Q: What does r2SCAN with the coupling to phonons give for TaV2C in P4/nmm?
A: The r2SCAN Sommerfeld coefficient is 13.26 mJ/(mol K²).

Task: estimate the r2SCAN with the coupling to phonons result for Ti₄BN₂ in Cmcm.
Answer: r2SCAN Sommerfeld coefficient 7.31 mJ/(mol K²)

Task: estimate the r2SCAN with the coupling to phonons result for NaHg₇ in Fm-3m.
Answer: r2SCAN Sommerfeld coefficient 8.22 mJ/(mol K²)

Task: estimate the r2SCAN with the coupling to phonons result for Er₄CdS₂ in Cmcm.
Answer: r2SCAN Sommerfeld coefficient 13.41 mJ/(mol K²)

Q: What does r2SCAN with the coupling to phonons give for Nd4Pd3Ga in Pmm2?
A: The r2SCAN Sommerfeld coefficient is 19.83 mJ/(mol K²).

Task: estimate the r2SCAN with the coupling to phonons result for Hf₃ZrO in C2/m.
Answer: r2SCAN Sommerfeld coefficient 7.34 mJ/(mol K²)

Task: estimate the r2SCAN with the coupling to phonons result for MnP-type PdSi in Pnma.
Answer: r2SCAN Sommerfeld coefficient 1.60 mJ/(mol K²)

Task: estimate the r2SCAN with the coupling to phonons result for Sc₄GeTe₃ in P2/c.
Answer: r2SCAN Sommerfeld coefficient 11.20 mJ/(mol K²)

Q: What does r2SCAN with the coupling to phonons give for ZrReGe in P-62m?
A: The r2SCAN Sommerfeld coefficient is 2.09 mJ/(mol K²).

Task: estimate the r2SCAN with the coupling to phonons result for NbSn₂ in P6₂22.
Answer: r2SCAN Sommerfeld coefficient 10.34 mJ/(mol K²)

Q: What does r2SCAN with the coupling to phonons give for Sr₂Ag₃Al in Cm?
A: The r2SCAN Sommerfeld coefficient is 13.17 mJ/(mol K²).

Q: What does r2SCAN with the coupling to phonons give for Lu3Os in Pnma?
A: The r2SCAN Sommerfeld coefficient is 6.53 mJ/(mol K²).

Q: What does r2SCAN with the coupling to phonons give for Sc4TaN5 in C2/m?
A: The r2SCAN Sommerfeld coefficient is 6.82 mJ/(mol K²).

Task: estimate the r2SCAN with the coupling to phonons result for HoScOs in Pnma.
Answer: r2SCAN Sommerfeld coefficient 2.09 mJ/(mol K²)

Task: estimate the r2SCAN with the coupling to phonons result for Cu₆Zn₂Ge in P-1.
Answer: r2SCAN Sommerfeld coefficient 7.09 mJ/(mol K²)

Task: estimate the r2SCAN with the coupling to phonons result for SrZn5 in P6/mmm.
Answer: r2SCAN Sommerfeld coefficient 7.12 mJ/(mol K²)